DFT results

Task: estimate the PBEsol ΔSCF on r²SCAN+rVV10 geometries result for an F atom (bonded to Cl, and to Hf of the surface) of intact adsorbed ClF3 on fluorinated m-HfO2(001) with 7.6 bridging F/nm² (coverage 0.95 per nm²) (remark: not checked against measurements; one of several forms of this termination; the surface is metastable, as it has a lower form; at best metastable, as a reacted form is lower; less sure, as electrons probably drifted into a level that the hole pulls down).
Answer: ΔBE(F 1s) vs. F bonded to Cl at 1.71 Å in ClF3(g) -0.85 eV